First-principles data

| formula | space group | method | V/N [Å³/atom] |
|---|---|---|---|
| Au4In3Sb | Pmmm | MACE-MPA-0 (machine-learned potential) | 23.8 |